First-principles data

mBJ gives a substitutional Sb impurity at the Ge site (site 1 of 2) in GeSi₂N₄ [Pm] (site fraction 1/4) a net spin moment of the cell of 1 μB and a largest spin moment on one atom of 0.207 μB.

DFT-PBEsol predicts that Li substituting for Ni in NiO [R-3m] (1 in 14) has a net spin moment of the cell of 1.001 μB and a largest spin moment on one atom of 1.256 μB.

DFT (LDA) gives a substitutional F impurity at the O site in a sheet of CdH₂O₂ (site fraction 1/14) (remark: doubtful) a net spin moment of the cell of 0.482 μB and a largest spin moment on one atom of 0.011 μB.

DFT-PBEsol gives a substitutional La impurity at the Zr site in monoclinic ZrO₂ (site fraction 1/8) a net spin moment of the cell of 0.998 μB and a largest spin moment on one atom of 0.134 μB.

LDA+U gives a substitutional vanadium impurity at the W site (next to 6 S) in W₂S₃Se [P3m1] (with 25% vanadium) a net spin moment of the cell of 1 μB and a largest spin moment on one atom of 1.123 μB.

DFT (LDA) gives Ga substituting for Sn (site 2 of 2) in ZrTiSn2S8 [P3m1] (1 in 6) (remark: doubtful: the moment doesn't fit the electron count, so bands are partly filled on this k-mesh) a net spin moment of the cell of 0.736 μB and a largest spin moment on one atom of 0.100 μB.

rSCAN gives a neutral Ni-on-Fe antisite in NiFe [P-6m2] (36-atom cell) (remark: doubtful) a net spin moment of the cell of 58.45 μB.

DFT-PBEsol gives a substitutional Al impurity at the Si site in Mg₂SiO₄ [I4₁/amd] (site fraction 1/4) a net spin moment of the cell of 0.999 μB and a largest spin moment on one atom of 0.120 μB.

DFT-r2SCAN predicts that a substitutional Ga impurity at the Si site in ZrSiO₄ [C2] (with 16.7% gallium) has a net spin moment of the cell of 1 μB and a largest spin moment on one atom of 0.398 μB.

rev-vdW-DF2 predicts that a substitutional Cd impurity at the Ag site in ReAg₂Cl₆ [R-3] (with 25% cadmium) has a net spin moment of the cell of 5 μB and a largest spin moment on one atom of 1.991 μB.

PBE+D3(BJ) predicts that a substitutional Cl impurity at the Se site (site 3 of 3) in Sn₂SSe₃ [P-3m1] (with 5.56% chlorine) (remark: doubtful) has a net spin moment of the cell of 0.231 μB and a largest spin moment on one atom of 0.017 μB.

DFT-PBEsol predicts that a substitutional As impurity at the Se site in Cd₂SSe [P3m1] (site fraction 1/9) (remark: doubtful) has a net spin moment of the cell of 0.500 μB and a largest spin moment on one atom of 0.103 μB.

LDA+U predicts that a substitutional Cu impurity at the Hf site (site 1 of 2) in Hf₃ZrO₈ [I-42m] (site fraction 1/6) has a net spin moment of the cell of 1 μB and a largest spin moment on one atom of 0.352 μB.

r2SCAN+D3(BJ) predicts that a substitutional Si impurity at the Ga site in In₃GaSe₃S [P3m1] (site fraction 1/4) (remark: doubtful) has a net spin moment of the cell of 0.333 μB and a largest spin moment on one atom of 0.037 μB.

DFT-r2SCAN predicts that neutral antisite In on the Sb sublattice in In₄P₂AsSb [Amm2] (calculated in a cell of 32 atoms) (remark: doubtful) has a net spin moment of the cell of 0.444 μB and a largest spin moment on one atom of 0.041 μB.

rVV10 gives a substitutional Ni impurity at the Zn site (site 1 of 2) in MgZn₃O₄ [I-42m] (site fraction 1/12) a net spin moment of the cell of 2.074 μB and a largest spin moment on one atom of 1.539 μB.

DFT-r2SCAN gives a neutral Sb vacancy (site 5 of 5) in Ga₄AlSb₅ [Cm] (calculated in a cell of 30 atoms) (remark: doubtful: the moment doesn't fit the electron count, so bands are partly filled on this k-mesh) a net spin moment of the cell of 0.556 μB and a largest spin moment on one atom of 0.051 μB.

DFT-PBE gives a substitutional Pb impurity at the Al site (site 1 of 3) in InGa₂Al₃N₆ [P3m1] (site fraction 1/9) a net spin moment of the cell of 0.922 μB and a largest spin moment on one atom of 0.141 μB.

AM05 gives a substitutional N dopant in Si (site fraction 1/54) (remark: doubtful) a net spin moment of the cell of 0.230 μB and a largest spin moment on one atom of 0.022 μB.

WC gives a substitutional O impurity at the N site (next to 3 Zr) in Zr₃Si₃N₈ [R3] (site fraction 1/16) (remark: doubtful: the moment doesn't fit the electron count, so bands are partly filled on this k-mesh) a net spin moment of the cell of 0.629 μB and a largest spin moment on one atom of 0.053 μB.

PBEsol+D3(BJ) predicts that a substitutional Si impurity at the Al site (site 1 of 3) in InAl₃N₄ [P3m1] (with 8.33% silicon) (remark: doubtful) has a net spin moment of the cell of 0.066 μB and a largest spin moment on one atom of 0.004 μB.

HSEsol gives a substitutional As impurity at the S site in ZrHfS₂Se₂ [P-3m1] (site fraction 1/8) (remark: doubtful) a net spin moment of the cell of 0.500 μB and a largest spin moment on one atom of 0.131 μB.

DFT-PBE gives a substitutional Sn impurity at the Sc site in ScTlS₂ [P6₃/mmc] (with 12.5% tin) (remark: doubtful: the moment doesn't fit the electron count, so bands are partly filled on this k-mesh) a net spin moment of the cell of 0.556 μB and a largest spin moment on one atom of 0.092 μB.

DFT-PBEsol predicts that a neutral Li vacancy (2-fold site) in alpha-Li₃N (calculated in a cell of 32 atoms) (remark: doubtful) has a net spin moment of the cell of 0.999 μB.